{"compound": "low-density amorphous structure of InGaZnO4 at 5.53 grams per cubic centimetre", "system": "16 non-hydroxyl O atoms (those within 4 Å of the defect) at an O vacancy holding two H (charge +2; as one H on metal and a hydroxyl; the missing O was bonded to 1 In and 2 Ga; nearest metals Ga at 1.7 Å, In at 2.2 Å, Ga at 2.5 Å, Zn at 3.0 Å and Ga at 3.5 Å)", "method": "r2SCAN", "remark": "not checked against measurements; a learned potential made the glass; without the cell's charged background, about 0.2 eV higher per unit of positive charge", "mean initial-state O 1s core-level shift (CLS) in binding energy vs. the same atoms without the defect [eV]": 0.13}
{"compound": "Ge(100)-2×1 with the dangling bond of every dimer atom saturated by one H", "system": "etch step (*Ge)GeF3 + H2O(g) → *GeH + GeF3(OH)(g) (H2O breaking the last Ge-Ge back bond; once the site has reacted with 2 HF), 1.28 nm² cell", "method": "HSE06-D3(BJ)//r2SCAN+rVV10 with a ωB97M-V cluster correction", "remark": "r2SCAN+rVV10 missed its lab check on barriers", "Ea (from the adsorbed state) [eV]": 2.47, "transition-state energy minus the sum of the isolated reactant energies [eV]": 2.16}
{"compound": "atomic O adsorbed on bare WC(0001), ending in W", "system": "coverage 1.14 per nm²", "method": "RPBE", "shortest bond from adsorbate O to surface W [Å]": 2.08}
{"compound": "(0001) graphite surface", "system": "one impact of a neutral 36 eV Ar atom, incident along the normal, on a line that passes 0.70 Å from C at the top and 0.72 Å from C at the top, slab at 0 K, at the moment of the greatest force on the projectile", "method": "RPBE on r2SCAN geometries", "remark": "not checked against measurements; one trajectory, not a mean", "potential energy V (zero for the slab at rest with the projectile far away) [eV]": 17.05}
{"compound": "amorphous In2O3", "system": "hydroxyl's H at interstitial H (charge -1; with two electrons trapped on metals)", "method": "LAK on r2SCAN geometries", "remark": "such values missed their lab check, which had only other elements; a learned potential made the glass; most sites may ionize in a larger cell; some sites aren't minima in HSE06; most sites include a lasting rearrangement of the glass; most sites are probably less stable than at charge +1", "mean magnitude of the ²H quadrupolar coupling constant C_Q over 16 sites [MHz]": 0.235, "smallest absolute ²H quadrupole coupling constant C_Q among 16 sites [MHz]": 0.179, "²H quadrupole coupling e²qQ/h (C_Q), largest magnitude among 16 sites [MHz]": 0.291, "standard deviation (1σ) of the magnitude of the ²H quadrupolar coupling constant C_Q over 16 sites [MHz]": 0.035}
{"compound": "gaseous Ru(CO)4⁺", "system": "cation of: tetracarbonylruthenium", "method": "ωB97M-V//ωB97X-D3(BJ)", "2S+1 (ground state)": 2}
{"compound": "amorphous indium gallium zinc oxide with an atomic ratio of In:Ga:Zn = 2:3:1", "system": "O atom (bonded to 3 In; 3.62 Å from the defect) at an O vacancy (charge +2; the missing O was bonded to 1 In and 2 Ga; nearest metals In at 2.1 Å, Ga at 2.3 Å, Ga at 2.5 Å, Ga at 2.6 Å and Ga at 3.5 Å)", "method": "r2SCAN", "remark": "not checked against measurements; a learned potential made the glass; without the cell's charged background, about 0.2 eV higher per unit of positive charge; with the core hole its sign may differ", "ΔEB(O 1s, initial state) with respect to the pristine-film O average [eV]": -0.40, "initial-state oxygen 1s core-electron binding energy minus that of the same atom without the defect [eV]": 0.03}
{"compound": "CoAl intermetallic", "space_group": "Pm-3m", "system": "free-standing [100] nanowire (d = 0.78 nm), 12 atoms per repeat, as Al6Co6", "method": "RPBE on rescaled PBEsol geometries", "remark": "not checked against measurements", "energy per atom relative to the bulk crystal at 0 K [eV/atom]": 0.867, "excess energy per unit nominal surface area at 0 K [J m⁻²]": 2.33}
{"compound": "c-Si", "system": "Ge_Si-Cr_i complex, charge +1, spin 5/2, about C2v symmetry, nucleus: Si with 3 Si at 2.33 to 2.41 Å, 1 Ge at 2.46 Å and 1 Cr at 2.49 Å, 2.49 Å from the atom with the most spin, mean of 2 alike", "method": "DD-PBE0 on HSE06 geometries", "remark": "the isotropic part lacks core polarization", "Si-29 contact hyperfine constant [MHz]": 6.88, "anisotropic ²⁹Si hyperfine constant b (A∥ = a + 2b) [MHz]": 0.91}
{"compound": "the aqueous cleavage of the Ge-O bond of GeF3-OSiH3 (a cluster model of SiGe's oxide) by OH⁻", "system": "3 further explicit waters, etchant at 1 mol/L, associative path", "method": "ωB97M-V/SMD//B3LYP-D4", "remark": "this method missed its lab check; rough, as its top isn't a saddle", "ΔG‡ at 25 °C (maximum rise in G from the reactants or any prior minimum) [kJ/mol]": 38.5, "lg(k/s⁻¹) per bond from Eyring theory at 25 °C and c(etchant) = 1 mol/L": 6.1}
{"compound": "neutral Al atom interacting with a neutral Se atom in vacuum", "system": "lowest electronic state found, relative to the separate atoms", "method": "scalar-relativistic Hartree-Fock", "remark": "not checked against measurements", "energy relative to the separated atoms at R = 0.5 Å [eV]": 905.8, "energy relative to the separated atoms at R = 0.7 Å [eV]": 303.2, "energy relative to the separated atoms at R = 0.8 Å [eV]": 182.9, "energy relative to the separated atoms at R = 0.9 Å [eV]": 116.3, "energy relative to the separated atoms at R = 1 Å [eV]": 77.16, "energy relative to the separated atoms at R = 1.1 Å [eV]": 52.35}
{"compound": "beta-Si3N4", "system": "B_Si-C_Si complex, charge +1, spin 1, about Cs symmetry, nucleus: Si with 4 N at 1.73 to 1.75 Å, 3.15 Å from the atom with the most spin, mean of 2 alike", "method": "r2SCAN on HSE06 geometries", "local spin population from Voronoi analysis [electrons]": 0.001}